Simulation summary

Y5CuIn4 [P4/mmm, #123], (1 1 0) face, d_slab = 4.9 Å by hybrid DFT (HSE06) (remark: doubtful: it includes the strain energy of another functional's geometry) → surface energy 0.94 J/m2